Simulation summary

Q: What does HSE06 give for La2ScAu (P4mm, #99) (remark: doubtful: it relaxed to a cell whose proportions differ from the given one's by over 8%)?
A: The N(E) within ~0.2 eV of E_F is 0.986 states/eV per atom and the average Fermi velocity is 3.507 10⁵ m/s.

Task: estimate the TPSSh result for Cs2HgPbS4 (C2, #5).
Answer: calculated minimum vertical band gap 1.984 eV

Task: estimate the r²SCAN result for Zr2GaN (R-3m).
Answer: lowest optical phonon frequency at Γ (imaginary shown as negative) 123.5 cm-1

Task: estimate the HSE06 result for BaAg2SiSe4 (I222, #23).
Answer: calculated E_g 1.27 eV
In the lab, BaAg2SiSe4 (tetragonal, I-42m) shows a band gap of 1.83 eV.

Task: estimate the r²SCAN result for K4Na2AsBi (P-6m2, #187).
Answer: lowest optical phonon frequency at Γ (imaginary shown as negative) 42.01 cm-1

Task: estimate the r2SCANh result for MgZn6O7 (R3m, #160).
Answer: calculated minimum vertical band gap 2.230 eV

Task: estimate the PBEsol result for CaCdSn3O8 (Cm, #8) (remark: doubtful).
Answer: hole effective mass m_h* harmonically averaged over directions 4.160 mₑ

Q: What does HSE06 give for TiHfZr2 (Cmmm, #65)?
A: The calculated E_g is 0.00 eV.